DFT results

According to r²SCAN, orthorhombic Pr2Ir3Ge5 in Ibam has a number of electrons in occupied 4p states per Ge atom of 2.7 and an occupied Ge 4p band center relative to the Fermi level of -3.81 eV.

According to r²SCAN, cubic YScIrAg in F-43m has a number of electrons in occupied 4d states per Y atom of 2.3, an occupied Y 4d band center relative to the Fermi level of -2.61 eV, a number of electrons in occupied 3d states per Sc atom of 1.8, an occupied Sc 3d band center relative to the Fermi level of -2.18 eV, a number of electrons in occupied 5d states per Ir atom of 8.1 and an occupied Ir 5d band center relative to the Fermi level of -2.61 eV.

At the r²SCAN level, tetragonal Mn2Fe2NiIrAl2 in P-4m2 shows a number of electrons in occupied 3d states per Mn atom of 5.7, an occupied Mn 3d band center relative to the Fermi level of -2.55 eV, a number of electrons in occupied 3d states per Fe atom of 6.9, an occupied Fe 3d band center relative to the Fermi level of -1.99 eV, a number of electrons in occupied 3d states per Ni atom of 8.8 and an occupied Ni 3d band center relative to the Fermi level of -2.37 eV.

According to r²SCAN+rVV10, monoclinic Ba6Bi2AsN in P21/c has an effective electron mass in the b direction of 0.21 mₑ, an electron m* at 17° relative to the a axis of 0.43 mₑ and an electron effective mass me* at 17° from the (001) normal of 0.52 mₑ.

At the r²SCAN level, monoclinic Hf4CS5 in C2/m (remark: metallic, and in good metals electrons carry most of the heat) shows a Pugh's ratio B/G of 1.38, a compressional wave velocity of 4.68 km/s, a speed of sound (transverse waves) of 2.84 km/s, a mean sound velocity vm of 3.14 km/s, a Debye temperature θD of 352 K and a minimum lattice thermal conductivity κ_min of 0.82 W/(m·K).

According to r²SCAN, Zr5Co4 in C2/m has an elastic modulus c44 of 19.8 GPa, an elastic modulus c55 of 34.7 GPa, an elastic modulus c66 of 43.9 GPa, an elastic modulus c15 of -4.1 GPa, an elastic modulus c25 of 1.7 GPa and an elastic modulus c35 of -14.4 GPa.

At the r²SCAN level, tetragonal WRh6Sb in P4/mmm shows a number of electrons in occupied 5d states per W atom of 4.6, an occupied W 5d band center relative to the Fermi level of -3.72 eV, a number of electrons in occupied 4d states per Rh atom of 8.2, an occupied Rh 4d band center relative to the Fermi level of -3.08 eV, a number of electrons in occupied 5s states per Sb atom of 1.5 and an occupied Sb 5s band center relative to the Fermi level of -10.55 eV.

According to HSE, monoclinic RbCrSnO4 in Pm has a computed E_gap of 4.2 eV.